NbVO5 [Cm], -2.4% biaxial strain in the (001) plane / DFT (PBE) / electron effective mass m*: 1.45 m0
InGa2AlSe4 [P3m1], +1% biaxial strain in the (0001) plane / PBE+D3(BJ) (remark: doubtful) / electron effective mass m*: 0.11 m0
Ge3Si3N8 [#146], -4.5% equibiaxial strain in (0001), other strain components zero / DFT (PBE) / electron effective mass m*: 0.74 m0
Al2Ga2PAs3 [#115], +1% equibiaxial strain in (001), other strain components zero / DFT (PBEsol) / electron effective mass m*: 0.10 m0
Cd2MnTe3 [Cm], +3% uniaxial strain along [010], other dimensions held / DFT (PBEsol) / electron effective mass m*: 0.12 m0
ScAl3O6 [Cm], +2.4% biaxial strain in the (100) plane / WC (remark: doubtful) / electron effective mass m*: 0.88 m0
ZnCd2SeTe2 [#44], +3% equibiaxial strain in (100), other strain components zero / DFT (PBEsol) (remark: doubtful: the gap is so narrow that the bands may be inverted) / electron effective mass m*: 0.04 m0
Ta2O5 [#65], ε_biax = +0.8% in the (001) plane / DFT (LDA) (remark: doubtful) / electron effective mass m*: 0.39 m0
cubic perovskite AlYO3 / DFT (PBE) / electron effective mass m*: 0.47 m0
Ga7InSe8 [#156], +2.4% shear, axes [1-100] and [0001] / PBE+D3(BJ) / electron effective mass m*: 0.10 m0
Au3Rb3Sb2 [#166], uniaxial strain ∥ [0001]: -1.5% / DFT (PBE) / electron effective mass m*: 0.39 m0
Sn3Sr2BaO9 [#123], +1.6% equibiaxial strain in (001), other strain components zero / DFT (PBEsol) / electron effective mass m*: 0.16 m0
Li3TaO4 [Pmn21], +1% uniaxial strain along [001], other dimensions held / DFT (r2SCAN) / electron effective mass m*: 0.69 m0
high cristobalite (SiO2), under an applied pressure of 1.5 GPa / MS2 / electron effective mass m*: 0.59 m0; vs measured: SiO2 (amorphous): electron mass = 0.5 m_e (film, tunnelling effective mass, thermally grown thin oxide, Fowler-Nordheim tunnelling)
Sr2ZrSnO6 [Amm2] / DFT (LDA) / electron effective mass m*: 0.32 m0
CaTi2GeO6 [Fm-3m] / DFT (LDA) / electron effective mass m*: 0.55 m0